step in which adsorbed CH₂C(CH)O and adsorbed O react to give adsorbed CHC(CH)O and adsorbed OH on Ru(10-15) by rev-vdW-DF2 -> stretched C-H bond length in the TS geometry (bond breaking) 1.45 Å, length of the forming H-O bond in the transition state 1.36 Å, TS imaginary mode frequency with a frozen slab (absolute value) 1665 cm-1, q_Bader(ads) at the TS -1.66 e, ZPE correction to the forward barrier -0.12 eV
surface reaction CH(ads) + O(ads) → OH(ads) + C(ads) on Mo(111) by rev-vdW-DF2 -> stretched C-H bond length in the TS geometry (bond breaking) 1.40 Å, length of the forming H-O bond in the transition state 1.28 Å, TS imaginary mode frequency with a frozen slab (absolute value) 1444 cm-1, q_Bader(ads) at the TS -1.92 e, ZPE correction to the forward barrier -0.10 eV
reaction Rh(acac)* → Rh(CH3C(O)CHC(CH2)O)* + H* on Rh(111), acac: acetylacetonate by rev-vdW-DF2 -> stretched C-H bond length in the TS geometry (bond breaking) 1.40 Å, TS imaginary mode frequency with a frozen slab (absolute value) 711 cm-1, q_Bader(ads) at the TS 0.00 e, ZPE correction to the forward barrier -0.15 eV